Computed values

## solid Zr(C7H7)(C5H4Me) (C7H7 has SMILES C1=CC=C[CH-]C=C1), molecular crystal, space group P21/c, 4 formula units per primitive cell
r2SCAN+rVV10//rev-vdW-DF2 results
remark: the same calculation in rev-vdW-DF2 missed its lab check on differences between like compounds; melting and decomposition are ignored; a very soft mode may overstate the entropy and pressure
common logarithm of the equilibrium vapor pressure in Pa at 50 °C: -1.3
common logarithm of the equilibrium vapor pressure in Pa at 100 °C: 1.0
common logarithm of the equilibrium vapor pressure in Pa at 150 °C: 2.7

## solid Fe(C7H5Cl2)(C5H5) (C7H5Cl2 has SMILES ClC(Cl)=C[c-]1cccc1), molecular crystal, space group P21/c, 4 formula units per primitive cell
PBE0-D4//rev-vdW-DF2 results
remark: the same calculation in rev-vdW-DF2 missed its lab check on differences between like compounds; melting and decomposition are ignored; this method overstates metal-organics' vapor pressures, on average over tenfold
common logarithm of the equilibrium vapor pressure in Pa at 25 °C: 0.7
common logarithm of the equilibrium vapor pressure in Pa at 50 °C: 2.0
common logarithm of the equilibrium vapor pressure in Pa at 100 °C: 3.9
common logarithm of the equilibrium vapor pressure in Pa at 150 °C: 5.4
temperature for a sublimation pressure of 1 Torr: 327 K

## CdBr2(s), layered structure, space group P63mc, 2 formula units per primitive cell
PBE0-D4//rev-vdW-DF2 results
remark: the same calculation in rev-vdW-DF2 missed its lab check on differences between like compounds; melting and decomposition are ignored
common logarithm of the equilibrium vapor pressure in Pa at 25 °C: -15.6
common logarithm of the equilibrium vapor pressure in Pa at 350 °C: -0.4
common logarithm of the equilibrium vapor pressure in Pa at 400 °C: 0.6
common logarithm of the equilibrium vapor pressure in Pa at 450 °C: 1.5
temperature for a sublimation pressure of 1 Torr: 764 K

## solid Ti(C18H15As)2Cl4 (C18H15As has SMILES c1ccc([As](c2ccccc2)c2ccccc2)cc1), molecular crystal, space group P-1, 1 formula unit per primitive cell, an ordered model of a disordered crystal
r2SCAN+rVV10//rev-vdW-DF2 results
remark: the same calculation in rev-vdW-DF2 missed its lab check on differences between like compounds; melting and decomposition are ignored; a very soft mode may overstate the entropy and pressure
common logarithm of the equilibrium vapor pressure in Pa at 25 °C: -20.8
common logarithm of the equilibrium vapor pressure in Pa at 300 °C: 0.3
common logarithm of the equilibrium vapor pressure in Pa at 350 °C: 2.1
common logarithm of the equilibrium vapor pressure in Pa at 400 °C: 3.6
temperature for a sublimation pressure of 1 Torr: 625 K

## solid Fe(C5H4Cl)2 (C5H4Cl has SMILES Clc1cc[cH-]c1), molecular crystal, space group C2/c, 2 formula units per primitive cell
PBE0-D4//rev-vdW-DF2 results
remark: the same calculation in rev-vdW-DF2 missed its lab check on differences between like compounds; melting and decomposition are ignored; this method overstates metal-organics' vapor pressures, on average over tenfold
common logarithm of the equilibrium vapor pressure in Pa at 25 °C: 1.3
common logarithm of the equilibrium vapor pressure in Pa at 50 °C: 2.4
common logarithm of the equilibrium vapor pressure in Pa at 100 °C: 4.2
common logarithm of the equilibrium vapor pressure in Pa at 150 °C: 5.6
temperature for a sublimation pressure of 1 Torr: 316 K

## solid Os(C9H12)(C6H10)(CO) (C9H12 has SMILES C1=CC2CC=CC(C1)C2, C6H10 has SMILES C=C(C)C(=C)C), molecular crystal, space group P-1, 2 formula units per primitive cell, hypothetical packing copied from the Ru analogue
rev-vdW-DF2 results
remark: this method missed its lab check on differences between like compounds; melting and decomposition are ignored; this method overstates metal-organics' vapor pressures, on average over tenfold; this functional's sublimation energies depend on the pseudopotentials
common logarithm of the equilibrium vapor pressure in Pa at 25 °C: -2.8
common logarithm of the equilibrium vapor pressure in Pa at 75 °C: -0.1
common logarithm of the equilibrium vapor pressure in Pa at 125 °C: 1.9
common logarithm of the equilibrium vapor pressure in Pa at 175 °C: 3.5
temperature for a sublimation pressure of 1 Torr: 403 K

## solid Sr(C9H10BN6)2 (C9H10BN6 has SMILES c1cnn([BH-](n2cccn2)n2cccn2)c1), molecular crystal, space group P21/c, 4 formula units per primitive cell
PBE0-D4//rev-vdW-DF2 results
remark: the same calculation in rev-vdW-DF2 missed its lab check on differences between like compounds; melting and decomposition are ignored; this method overstates metal-organics' vapor pressures, on average over tenfold
common logarithm of the equilibrium vapor pressure in Pa at 25 °C: -7.6
common logarithm of the equilibrium vapor pressure in Pa at 150 °C: 0.3
common logarithm of the equilibrium vapor pressure in Pa at 200 °C: 2.3
common logarithm of the equilibrium vapor pressure in Pa at 250 °C: 3.8
temperature for a sublimation pressure of 1 Torr: 469 K

## crystalline Cr(C4H6)(CO)4, with C4H6 given by the SMILES C=CC=C, molecular crystal, space group P-1, 2 formula units per primitive cell
r2SCAN-D4//rev-vdW-DF2 results
remark: the same calculation in rev-vdW-DF2 missed its lab check on differences between like compounds; melting and decomposition are ignored; this method overstates metal-organics' vapor pressures, on average over tenfold
common logarithm of the equilibrium vapor pressure in Pa at -25 °C: -0.9
common logarithm of the equilibrium vapor pressure in Pa at 25 °C: 1.9
common logarithm of the equilibrium vapor pressure in Pa at 75 °C: 3.9
temperature for a sublimation pressure of 1 Torr: 303 K

## solid In2(C4H7O3)2(Me)4 (C4H7O3 has SMILES COC(=O)C(C)[O-]), molecular crystal, space group P1, 1 formula unit per primitive cell
PBE0-D4//rev-vdW-DF2 results
remark: the same calculation in rev-vdW-DF2 missed its lab check on differences between like compounds; melting and decomposition are ignored; this method overstates metal-organics' vapor pressures, on average over tenfold; a very soft mode may overstate the entropy and pressure
common logarithm of the equilibrium vapor pressure in Pa at 25 °C: 1.9
common logarithm of the equilibrium vapor pressure in Pa at 75 °C: 4.5
common logarithm of the equilibrium vapor pressure in Pa at 125 °C: 6.4
temperature for a sublimation pressure of 1 Torr: 302 K

## solid C7H20BNOSi (SMILES [BH3-][N+]1([Si](C)(C)C)CCOCC1), molecular crystal, space group P21/c, 4 formula units per primitive cell
rev-vdW-DF2 results
remark: this method missed its lab check on differences between like compounds; melting and decomposition are ignored; this functional's sublimation energies depend on the pseudopotentials
common logarithm of the equilibrium vapor pressure in Pa at 25 °C: -2.0
common logarithm of the equilibrium vapor pressure in Pa at 75 °C: 0.6
common logarithm of the equilibrium vapor pressure in Pa at 125 °C: 2.5
common logarithm of the equilibrium vapor pressure in Pa at 175 °C: 4.0
temperature for a sublimation pressure of 1 Torr: 387 K